First-principles data

## tetragonal V5Al4 (I4/mmm)
r2SCAN results
average volume per atom: 14 Å³ per atom